Calculated properties

Calculations on the breaking of the Si-N bond in a cluster model of SiCN, Si(CH3)(NH2)2-NHSiH3, by HF with H3O⁺ participation in the aqueous phase (reactants plus 3 explicit H2O, preformed etchant complex conc. 1 M, associative mechanism) with ωB97M-V/C-PCM//B3LYP-D4 (remark: this method missed its lab check; the change with temperature is unreliable; probably overstates the barrier, as another protonated group would leave first; another path, with a much lower barrier, may be taken instead; ωB97M-V's Si-N barriers are far below those from measured etch rates) yield a log10 of the Eyring rate per bond in s⁻¹ (80 °C, 1 mol/L of preassociated etchant) of 4.4.